Simulation summary

gadolinium tantalate (space group P2/c, no. 13) | PBEsol | shortest distance from Gd to its first shell of neighbours 2.307 Å | longest distance from Gd to its first shell of neighbours 2.521 Å